[r2SCAN meta-GGA] BaMg3Pb9 (space group C2/m, #12): rigidity modulus = 10 GPa, Young's modulus (Y) = 27 GPa
[r2SCAN meta-GGA] InMo6Se4S4 (space group P1): rigidity modulus = 25 GPa, Young's modulus (Y) = 67 GPa
[r2SCAN meta-GGA] AuV47N24 (space group Cm): rigidity modulus = 142 GPa, Young's modulus (Y) = 364 GPa
[r2SCAN meta-GGA] Ni2HfSb (space group P63/mmc, #194): rigidity modulus = 69 GPa, Young's modulus (Y) = 182 GPa
[r2SCAN meta-GGA] Tl2BaO2 (space group R-3m, #166): rigidity modulus = 11 GPa, Young's modulus (Y) = 30 GPa
[r2SCAN+rVV10] Tm5IrSb2 (space group Pbam, #55): rigidity modulus = 43 GPa, Young's modulus (Y) = 107 GPa
[r2SCAN+rVV10] SiAs4Se8 (space group P1, #1): rigidity modulus = 14 GPa, Young's modulus (Y) = 34 GPa
[r2SCAN meta-GGA] Ca3La2Ag3NbF18 (space group Pm, #6): rigidity modulus = 29 GPa, Young's modulus (Y) = 78 GPa
[r2SCAN meta-GGA] Fe13Zn3 (space group Amm2, #38): rigidity modulus = 53 GPa, Young's modulus (Y) = 143 GPa
[r2SCAN+rVV10] Cs3Hg2MnCl9 (space group R-3m, #166): rigidity modulus = 9 GPa, Young's modulus (Y) = 24 GPa
[r2SCAN meta-GGA] Mg2Si5N8 (space group P21, #4): rigidity modulus = 98 GPa, Young's modulus (Y) = 237 GPa
[DFT (PBEsol)] Y7RhZr8N16 (space group P-1, #2): rigidity modulus = 140 GPa, Young's modulus (Y) = 346 GPa
[DFT-LDA] Ca2Pt2Ga (space group C2/c): rigidity modulus = 38 GPa, Young's modulus (Y) = 101 GPa
[r2SCAN+D4] Sb2TeS6 (space group C2/m, #12): rigidity modulus = 16 GPa, Young's modulus (Y) = 42 GPa
[r2SCAN+rVV10] tetragonal CeC2: rigidity modulus = 39 GPa, Young's modulus (Y) = 103 GPa
[DFT-LDA] LaRu3B2 (space group P6/mmm, #191): rigidity modulus = 109 GPa, Young's modulus (Y) = 285 GPa
[r2SCAN meta-GGA] LuCu2O4 (space group I41/a, #88): rigidity modulus = 76 GPa, Young's modulus (Y) = 200 GPa
[r2SCAN meta-GGA] Ni5Si (space group Cmmm, #65): rigidity modulus = 100 GPa, Young's modulus (Y) = 261 GPa
[r2SCAN+rVV10] RbErS2 (space group R-3m): rigidity modulus = 32 GPa, Young's modulus (Y) = 79 GPa
[r2SCAN meta-GGA] Ba3Zn4 (space group Cmcm): rigidity modulus = 7 GPa, Young's modulus (Y) = 19 GPa
[r2SCAN+rVV10] Pb27TiSn8Te36 (space group Pmm2, #25): rigidity modulus = 25 GPa, Young's modulus (Y) = 63 GPa
[r2SCAN+rVV10] T′-La2CuO4 (space group I4/mmm, #139): rigidity modulus = 67 GPa, Young's modulus (Y) = 174 GPa [observed: La2CuO4 (Cmce): shear modulus 62.92 GPa (ceramic, corrected to zero porosity), Young's modulus 161.1 GPa (ceramic, corrected to zero porosity)]
[r2SCAN meta-GGA] V2Al (space group Fmmm, #69): rigidity modulus = 72 GPa, Young's modulus (Y) = 180 GPa
[r2SCAN+D4] TaS3 (space group C2/m): rigidity modulus = 21 GPa, Young's modulus (Y) = 53 GPa [observed: TaS3 (orthorhombic, C2221): Young's modulus 350 GPa (298 K, along chain axis, vibrating reed)]